## trigonal CrTeSe (P3m1)
r²SCAN+rVV10 results
formation energy per atom: -0.52 eV atom⁻¹

## Y2Ni4CuGa3 (P-4m2)
r2SCAN results
(ρλ)_max (worst transport axis): 23.9 ×10⁻¹⁶ Ω m²